Simulation summary

r2SCAN meta-GGA run on 4H-SiC (P63mc), C on Si's site next to interstitial H, in its lowest form at each charge (remark: not checked against measurements) finished: lowest principal elastic dipole moment at charge -1 and EF = Ev (positive sign: defect expands the lattice) = -8.8 eV, middle eigenvalue of the elastic dipole tensor, charge state -1, EF at the valence band maximum (positive for lattice expansion) = -8.2 eV, largest principal value of the elastic dipole tensor in charge state -1 with the Fermi level at the VBM (positive for lattice expansion) = 12.5 eV